reaction CF3C(O)2CHC(CF3)O* → hfac* + O* on Ir(211), hfac: hexafluoroacetylacetonate by rev-vdW-DF2 => r(C···O) of the scissile bond in the transition structure 2.00 angstrom, transition-state imaginary-mode wavenumber with immobile slab atoms, sign dropped 195 cm^-1, Bader charge on the adsorbate in the transition state (net) -1.45 e, ZPVE correction to the forward barrier height -0.03 eV
reaction HCOOH* → HCO* + OH* on Mo(110) precovered with 1.7 PhEt per nm², 1.75 nm² cell, PhEt: ethylbenzene by rev-vdW-DF2 (remark: the search may have missed a lower arrangement of the layer) => r(C···O) of the scissile bond in the transition structure 1.76 angstrom, transition-state imaginary-mode wavenumber with immobile slab atoms, sign dropped 362 cm^-1, Bader charge on the adsorbate in the transition state (net) -1.21 e, ZPVE correction to the forward barrier height -0.08 eV
surface reaction CH$_2$CHCH$_2$O_ads → CH$_2$CHCH$_2$_ads + O_ads on single-crystal Cu(111) by rev-vdW-DF2 => r(C···O) of the scissile bond in the transition structure 2.19 angstrom, transition-state imaginary-mode wavenumber with immobile slab atoms, sign dropped 179 cm^-1, Bader charge on the adsorbate in the transition state (net) -0.87 e, ZPVE correction to the forward barrier height -0.08 eV
carbon-depositing step COH* → OH* + C* on the (0001) face of ruthenium by rev-vdW-DF2 => r(C···O) of the scissile bond in the transition structure 2.02 angstrom, transition-state imaginary-mode wavenumber with immobile slab atoms, sign dropped 260 cm^-1, Bader charge on the adsorbate in the transition state (net) -0.83 e, ZPVE correction to the forward barrier height -0.04 eV
the reaction CH3C(CH)O* → CH3CCH* + O* on Ni/Si-terminated NiSi(111) by rev-vdW-DF2 => r(C···O) of the scissile bond in the transition structure 1.81 angstrom, transition-state imaginary-mode wavenumber with immobile slab atoms, sign dropped 375 cm^-1, Bader charge on the adsorbate in the transition state (net) -2.49 e, ZPVE correction to the forward barrier height -0.06 eV
elementary step CHCO* → CHC* + O* on CH$_3$C-covered Rh(111) with 6.0 preadsorbed CH$_3$C per nm², 1.01 nm² surface supercell by rev-vdW-DF2 => r(C···O) of the scissile bond in the transition structure 1.90 angstrom, transition-state imaginary-mode wavenumber with immobile slab atoms, sign dropped 470 cm^-1, Bader charge on the adsorbate in the transition state (net) -1.01 e, ZPVE correction to the forward barrier height -0.08 eV
reaction acac* → CH3CCHC(CH3)O* + O* on Si-terminated CoSi2(111), acac: acetylacetonate by rev-vdW-DF2 => r(C···O) of the scissile bond in the transition structure 1.98 angstrom, transition-state imaginary-mode wavenumber with immobile slab atoms, sign dropped 241 cm^-1, Bader charge on the adsorbate in the transition state (net) -2.17 e, ZPVE correction to the forward barrier height -0.03 eV
the reaction COOH* → CO* + OH* on Al-terminated Al3Ti(110) by rev-vdW-DF2 => r(C···O) of the scissile bond in the transition structure 1.72 angstrom, transition-state imaginary-mode wavenumber with immobile slab atoms, sign dropped 308 cm^-1, Bader charge on the adsorbate in the transition state (net) -1.55 e, ZPVE correction to the forward barrier height -0.10 eV